Compound, Symmetry, System, Method, Remark, Result
Si substituting for Ru at the Σ3 (112)[1-10] symmetric tilt grain boundary in CsCl-type RuAl, -, "substituting for Ru 1.3 Å from the boundary plane, one solute atom per 0.87 nm²", r²SCAN, not checked against measurements; the host has moments that may be an artifact, "segregation energy E_seg (zero: solute substituting in bulk RuAl, negative: bound) -0.74 eV"
rhombohedral IGZO, R3m, "point defect K(In), ordered structure, charge state -2, phonon-carrier scattering neglected, directionally averaged", r²SCAN + T-matrix and Boltzmann transport, "this method missed its lab check on dopants that give free carriers; the defect's scattering is probably a little low; the real, disordered material conducts heat much less well", "lattice thermal conductivity at 300 K for a defect concentration of 1 × 10¹⁷ cm⁻³ 24.0 W/m·K; phonon thermal conductivity at 300 K and a defect density of 1 × 10¹⁸ cm⁻³ 23.9 W/m·K; lattice thermal conductivity κ_l (300 K, 1e19 defects/cm³) 23.6 W/m·K; κ_L at 300 K with 1 × 10²⁰ defects/cm³ 20.8 W/m·K; κ_ph (T = 300 K, n_def = 1 × 10²¹ cm⁻³) 12.4 W/m·K"
amorphous 1:3:6 indium-gallium-zinc oxide, -, "O atom (bonded to 2 Ga and 1 Zn; 3.84 Å from the defect) at interstitial H (charge -1; as H on metal; nearest metals Zn at 1.6 Å, Zn at 1.7 Å, Zn at 2.9 Å, Zn at 3.1 Å and Zn at 3.2 Å)", HSE06 on r²SCAN geometries, such values missed their lab check; a learned potential made the glass; usually not the lowest form at this charge; includes a lasting rearrangement of the glass, NQCC C_Q for ¹⁷O 4.77 MHz
Nb cluster with 6 atoms on a free-standing MoS2 single layer containing V_S at one in 16 top S sites, -, unreacted with the surface, PBEsol, the same calculation in r2SCAN+rVV10 missed its lab check; rests on an intact structure that is metastable against reacting with the surface; the flat form isn't level, E(heaped or upright) − E(flat-lying) -1.21 eV
V_Ga close to the interface of Al2O3 on the Ga-terminated (001) face of GaAs, -, "IF 1, upper cation-terminated (001) GaAs face against Al2O3, depth 6.1 Å in GaAs, NN: 4 As", HSE06, one site in one model; a metastable level; not converged with the cell's size; a broken-symmetry spin state; this method missed its lab check; includes rebonding, "vertical transition level relative to the valence band maximum of GaAs, q = -1 → -2 0.52 eV; E_relax after vertical transition (-1 → -2) 0.27 eV; vertical transition level relative to the valence band maximum of GaAs, q = -2 → -1 0.17 eV; E_relax after vertical transition (-2 → -1) 0.08 eV; ΔQ (-1/-2) 6.8 amu^½ Å"
ZnTe, F-43m, "antiphase boundary on (112), after sliding sideways from the ideal structure, mean of two inequivalent boundaries", HSE06 on r²SCAN geometries, not checked against measurements, fault energy per unit area 1389 mJ/m²
cubic boron nitride, F-43m, "point defect B(i), M_tot = 0 μ_B at q = +3, M_tot = 1 μ_B at q = +2", DD-r²SCAN, "one charge is never the lowest (negative U); one vibration describes it poorly; other motions may carry the capture; from an extrapolated curve; such barriers missed their lab check, and real ones can be far lower", hole capture barrier from Marcus theory (initial charge state +2) 0.07 eV
gas-phase metathesis of Pt(CH3)2(CO)2 with SiH3N(CH3)2 to form Pt(N(CH3)2)(CH3)(CO)2 and SiH3CH3, -, -, transition-state theory with Eckart tunneling on r²SCAN-D4//ωB97X-D3(BJ), not checked against measurements, log10(k_∞/cm³ molecule⁻¹ s⁻¹) at 100 °C -42.4; log10(k_∞/cm³ molecule⁻¹ s⁻¹) at 200 °C -37.1; log10(k_∞/cm³ molecule⁻¹ s⁻¹) at 300 °C -33.6; log10(k_∞/cm³ molecule⁻¹ s⁻¹) at 400 °C -31.1
Ru(0001) with a (2×2) O adlayer at quarter-monolayer coverage in hcp hollows, -, "band of the symmetric Si-C stretch of CH3 bonded to Si (one mode per cell) at the reacting site after the step SiMe3(NMe2) → SiMe3* + NMe2*, lateral cell size 1.0 nm²", PBEsol, such values missed their lab check in r2SCAN+rVV10; the product may have lower forms, ω_harm 614 cm-1
the reaction cyclo[CH(SiI2)CHCHCHCH]* → cyclo[CH(SiI)CHCHCHCH]* + I* on Mo/Si-terminated tetragonal MoSi2(110), -, -, r²SCAN+rVV10//rev-vdW-DF2, the same calculation in rev-vdW-DF2 missed its lab check; the saddle has no imaginary mode on a rigid slab, activation energy (E_a) relative to the adsorbed reactant state 0.54 eV
outward diffusion of B at the Rh(110) surface, -, "1.6 B atoms/nm², from its most stable site up to 2.15 Å deep to that on the surface", BEEF-vdW + harmonic transition-state theory on rescaled rev-vdW-DF2 geometries and vibrations, not checked against measurements; a host atom moved far off its site, log₁₀(k/s⁻¹) at 200 °C 10.4; log₁₀(k/s⁻¹) at 300 °C 10.8; log₁₀(k/s⁻¹) at 400 °C 11.1
"amorphous Si40C44H60 (SiC:H, [H] = 42 at.%)", -, "one CH4 molecule, at one cell's bottleneck, in a ring of 9 Si and 9 C atoms, centred 1.29 Å from the nearest atom of the undisturbed glass, closest contact H to H 1.69 Å", rev-vdW-DF2 on r²SCAN+rVV10 geometries, not checked against measurements; the glass is a bond-switching model, "activation energy for permeation, from the gas phase to the top of the easiest path through the glass 2.71 eV; E_TS − E_min for diffusion (TS: highest point of the easiest path through the glass, min: lowest-energy site) 2.53 eV"